Q: What does MACE-MPA-0 (machine-learned potential) give for CsCl-type MgPd [Pm-3m]?
A: The ΔE_f is -0.7 eV/atom.

Task: estimate the PBEsol result for HfMoSi [P3m1].
Answer: ΔE_f -0.1 eV/atom

Q: What does WC give for Ca2Pb [Fm-3m]?
A: The ΔE_f is -0.6 eV/atom.
As measured, Ca2Pb (Pnma) has a formation enthalpy of -215.48 kJ/mol (298 K).

Q: What does PET-OMat-S (machine-learned potential) give for Al3Co [P4/mmm, tetragonal]?
A: The ΔE_f is -0.3 eV/atom.
In the lab, Al3Co (phase not stated) shows a formation enthalpy of -36.4 kcal/mol, or -0.395 eV/atom (298 K).